Computed values

## PdAu2Sn3 [R-3c, rhombohedral]
r²SCAN results
absorption cross section per particle volume (C_abs/V) for a small sphere immersed in water, 400 to 700 nm: 15 μm²/μm³
absorption cross section per particle volume (C_abs/V) for a small sphere immersed in water, 700 to 1350 nm: 3.1 μm²/μm³

## Na4Zn2GeSi [Amm2, orthorhombic]
r²SCAN results
absorption cross section per particle volume (C_abs/V) for a small sphere immersed in water, 400 to 700 nm: 11 μm²/μm³
absorption cross section per particle volume (C_abs/V) for a small sphere immersed in water, 700 to 1350 nm: 1.5 μm²/μm³

## Y4GaCSb [Cmcm, orthorhombic]
r²SCAN results
absorption cross section per particle volume (C_abs/V) for a small sphere immersed in water, 400 to 700 nm: 16 μm²/μm³
absorption cross section per particle volume (C_abs/V) for a small sphere immersed in water, 700 to 1350 nm: 5.6 μm²/μm³

## LiAmSe2 [R-3m, rhombohedral]
r²SCAN results
absorption cross section per particle volume (C_abs/V) for a small sphere immersed in water, 400 to 700 nm: 10 μm²/μm³
absorption cross section per particle volume (C_abs/V) for a small sphere immersed in water, 700 to 1350 nm: 7.3 μm²/μm³

## La2PtS [R-3m]
r2SCAN+rVV10 results
absorption cross section per particle volume (C_abs/V) for a small sphere immersed in water, 400 to 700 nm: 12 μm²/μm³
absorption cross section per particle volume (C_abs/V) for a small sphere immersed in water, 700 to 1350 nm: 14 μm²/μm³

## Ti2TaCo [P4/mmm, tetragonal]
r²SCAN results
absorption cross section per particle volume (C_abs/V) for a small sphere immersed in water, 400 to 700 nm: 12 μm²/μm³
absorption cross section per particle volume (C_abs/V) for a small sphere immersed in water, 700 to 1350 nm: 4.1 μm²/μm³

## Y6Sb5Te [C2/m]
r2SCAN+rVV10 results
absorption cross section per particle volume (C_abs/V) for a small sphere immersed in water, 400 to 700 nm: 12 μm²/μm³
absorption cross section per particle volume (C_abs/V) for a small sphere immersed in water, 700 to 1350 nm: 3.7 μm²/μm³

## Hf2ZrAl2 [P4/mbm, tetragonal]
r²SCAN results
absorption cross section per particle volume (C_abs/V) for a small sphere immersed in water, 400 to 700 nm: 17 μm²/μm³
absorption cross section per particle volume (C_abs/V) for a small sphere immersed in water, 700 to 1350 nm: 7.6 μm²/μm³

## Mg3RhIn [Cmcm, orthorhombic]
r²SCAN results
absorption cross section per particle volume (C_abs/V) for a small sphere immersed in water, 400 to 700 nm: 16 μm²/μm³
absorption cross section per particle volume (C_abs/V) for a small sphere immersed in water, 700 to 1350 nm: 5.0 μm²/μm³

## La2IrCu [P2_1/m, monoclinic]
r²SCAN results
absorption cross section per particle volume (C_abs/V) for a small sphere immersed in water, 400 to 700 nm: 15 μm²/μm³
absorption cross section per particle volume (C_abs/V) for a small sphere immersed in water, 700 to 1350 nm: 7.1 μm²/μm³

## Ti5Si3C [P6_3/mcm, hexagonal]
r²SCAN results
absorption cross section per particle volume (C_abs/V) for a small sphere immersed in water, 400 to 700 nm: 13 μm²/μm³
absorption cross section per particle volume (C_abs/V) for a small sphere immersed in water, 700 to 1350 nm: 5.0 μm²/μm³

## InGa2Sn [Cmcm, orthorhombic]
r²SCAN results
absorption cross section per particle volume (C_abs/V) for a small sphere immersed in water, 400 to 700 nm: 4.2 μm²/μm³
absorption cross section per particle volume (C_abs/V) for a small sphere immersed in water, 700 to 1350 nm: 1.3 μm²/μm³

## Pd4Zn2GaSn [P4/mmm, tetragonal]
r²SCAN results
absorption cross section per particle volume (C_abs/V) for a small sphere immersed in water, 400 to 700 nm: 30 μm²/μm³
absorption cross section per particle volume (C_abs/V) for a small sphere immersed in water, 700 to 1350 nm: 2.9 μm²/μm³

## Sc3MgRu4 [R-3m, rhombohedral]
r²SCAN results
absorption cross section per particle volume (C_abs/V) for a small sphere immersed in water, 400 to 700 nm: 21 μm²/μm³
absorption cross section per particle volume (C_abs/V) for a small sphere immersed in water, 700 to 1350 nm: 3.3 μm²/μm³

## Zr2CuAl4 [Cmcm]
r²SCAN results
absorption cross section per particle volume (C_abs/V) for a small sphere immersed in water, 400 to 700 nm: 12 μm²/μm³
absorption cross section per particle volume (C_abs/V) for a small sphere immersed in water, 700 to 1350 nm: 5.1 μm²/μm³

## Ir3Ge7 [Im-3m, cubic]
r²SCAN results
absorption cross section per particle volume (C_abs/V) for a small sphere immersed in water, 400 to 700 nm: 6.7 μm²/μm³
absorption cross section per particle volume (C_abs/V) for a small sphere immersed in water, 700 to 1350 nm: 2.0 μm²/μm³